Simulation summary

4H-silicon carbide, pair made of substitutional Ga on the Si site and substitutional Ti on the Si site, 4H polytype, charge 0, spin 1/2, on the hexagonal site of Si and the quasi-cubic site of Si, about Cs symmetry, nucleus: C with 4 Si at 1.87 to 1.89 Å, 2.99 Å from the atom with the most spin, mean of 2 alike / r²SCAN on HSE06 geometries (remark: probably depends on the cell's size; in a test radical the isotropic part was over 25% off the all-electron value) / isotropic ¹³C hyperfine coupling a: 3.91 MHz / axial ¹³C hyperfine coupling b (A∥ = a + 2b): 2.87 MHz